Calculated properties

Formula; Space group; Theory; Energy of mixing from Pd2AgS3 and Pt2AgS3 in the P-3m1 structure [meV/atom]
PdPtAgS3; C2/m, monoclinic; TPSSh; -9.052